Calculated properties

compound, symmetry, case, theory, remark, result
SrHfCu8Ge2, "Cmmm, no. 65", -2.4% isotropic strain within the (010) plane, PET-OMAD-S (machine-learned potential), -, V/N 14.1 Å3/atom
YScAl2O6, "P-3m1, no. 164", in the YLuAl2O6 lattice, DFT-r2SCAN, -, direction-averaged hole mass mh (harmonic mean) 1.200 m_e
GaB3N2P2, P3m1, -, GFN1-xTB (tight binding), -, bulk modulus 169 GPa
Hf6TaNbC8, "C2/m, no. 12", -4.5% isotropic strain within the (001) plane, DFT-r2SCAN, -, density of states N(E) averaged over approximately EF ± 0.4 eV 0.204 states/eV per atom; mean in-plane stress (negative in compression) -31.94 GPa
In3GaSe4, -, two-dimensional (2D) nanosheet, DFT-PBE, doubtful, E_vac − E_CBM 4.57 eV
Ga2AlP3, "P3m1, no. 156", "biaxially strained by +1% in the (11-20) plane, cell otherwise fixed", PBE0@PBE, -, computed Eg (direct) 3.133 eV
Cd3STe2, "P3m1, no. 156", -, DFT-PBEsol, -, formation energy -0.43 eV per atom
KLaTi2O6, "Amm2, no. 38", +0.5% isotropic strain within the (001) plane, PW91, -, computed Eg (direct) 2.314 eV